Simulation summary

| Formula | Space group | System | Method | Separation of the boron–arsenic neighbours most extended by the load when sheared to 38.5% strain [Å] | Separation of the boron–arsenic neighbours most extended by the load when sheared to 42% strain [Å] | Separation of the boron–arsenic neighbours most extended by the load when sheared to 45.5% strain [Å] | Separation of the boron–arsenic neighbours most extended by the load when sheared to 49% strain [Å] |
|---|---|---|---|---|---|---|---|
| cubic BAs | F4̄3m | fully relaxed (111)[112̄] shear deformation | r2SCAN | 2.198 | 2.219 | 2.241 | 2.270 |